{"compound": "monoclinic HfO2", "space_group": "P21/c", "system": "Zr on Hf's site next to Zr on Hf's site, charge -1, spin 1/2, about C1 symmetry, nucleus: Hf with 7 O at 2.05 to 2.25 Å, 5.76 Å from the atom with the most spin", "method": "DD-PBE0 on HSE06 geometries", "remark": "hardly checked against measurements for such a metal; the isotropic part lacks core polarization", "isotropic ¹⁷⁷Hf hyperfine coupling a [MHz]": 13.6, "axial ¹⁷⁷Hf hyperfine coupling b (A∥ = a + 2b) [MHz]": -0.35}